Computed values

Compound, Symmetry, Functional, Remark, Result
triclinic Ag2InGaBr4I4, P1, GGA-PBEsol, -, hole effective mass (harmonic mean over directions) 0.876 m₀; VRH shear modulus G 3.58 GPa; Young's modulus E in the Hill approximation 9.04 GPa; maximum zone-centre phonon frequency ω_max of the modelled cell 253.1 1/cm; formation energy referenced to the P1 phases of AgGaBr2I2 and AgInBr2I2 0.689 meV atom⁻¹; νH 0.263
FrBe2BO3F2, R32, rSCAN, -, hole effective mass (harmonic mean over directions) 2.309 m₀
rhombohedral HgHfCl6, R-3, r²SCAN, -, hole effective mass (harmonic mean over directions) 2.124 m₀
orthorhombic LiBaSrCuO4, Pmmm, PBEsol+U, doubtful: the gap is so narrow that the bands may be inverted, hole effective mass (harmonic mean over directions) 1.028 m₀